Calculated properties

[TASK on r²SCAN geometries] Ge-doped InAs (F-43m, 5.6×10²⁰ cm⁻³, 3.12% of As sites substituted), periodic impurity array (q = 0), undoped r2SCAN+rVV10 latt. params., w/o SOC (remark: the same calculation in HSE06 missed its lab check): Burstein–Moss shift of the undoped host at the same hole concentration in the rigid-band approximation = 0.365 eV, Drude effective mass for an equal density of holes in the rigid bands of the undoped host = 0.460 m_0, ħω_p (unscreened, undoped host in the RBA, equal hole density) = 1.29 eV
[a collision-limit estimate on CCSD(T)//PBE0-D3(BJ)] the gas-phase reaction In(nacnac) → In + nacnac, nacnac: N,N'-dimethyl-2,4-pentanediiminato (remark: not checked against measurements; spin-orbit coupling is treated only roughly): log10 of the upper limit to the high-pressure-limit rate constant (s⁻¹) at 200 °C = -18.3, log10 of the upper limit to the high-pressure-limit rate constant (s⁻¹) at 300 °C = -12.1, log10 of the upper limit to the high-pressure-limit rate constant (s⁻¹) at 400 °C = -7.6
[r²SCAN+rVV10] hydroxylated monoclinic-phase HfO2 (-111), OH site density 2.3 per nm² terminal plus 2.3 per nm² bridging, reaction Ru(chd)(CO)3 → Ru(chd)(CO)2* + CO (neutral ligand's displacement; chd = 1,3-cyclohexadiene), 1.31 nm² simulation cell (remark: not checked against measurements): energy barrier measured from the adsorbed state = 1.28 eV, ETS relative to separated reactants = 0.24 eV, reverse activation barrier measured from the adsorbed final state = 0.29 eV, effective energy barrier including the desorption step (largest climb from any state to any later state) = 1.29 eV
[r2SCAN] In-Ga-O in the amorphous phase (In:Ga at. ratio 3:1), O atom (bonded to 3 In and 1 Ga; 2.96 Å from the defect) at an O vacancy (charge +2; the missing O was bonded to 1 In and 2 Ga; nearest metals Ga at 2.0 Å, Ga at 2.1 Å, In at 2.2 Å, Ga at 3.2 Å and In at 3.2 Å) (remark: such values missed their lab check; a learned potential made the glass; the sign means little, as η is near 1): C_Q(¹⁷O) = -2.51 MHz, asymmetry parameter η of the electric field gradient tensor = 0.92